DFT results

La6Ge3I5 (C2/m) by r2SCAN+rVV10 → plasma frequency 1.75 eV, rms Fermi velocity 4.27 ×10⁵ m/s, resistivity times mean free path 71.3 ×10⁻¹⁶ Ω m², lowest plasma frequency 0.69 eV, highest plasma frequency 2.20 eV, resistivity times mean free path along best axis 44.3 ×10⁻¹⁶ Ω m²
Ba2Cu3O4F2 (No. 139) by HSE06 hybrid DFT → sizes of the largest moments within atomic spheres (Cu) 0.69 μB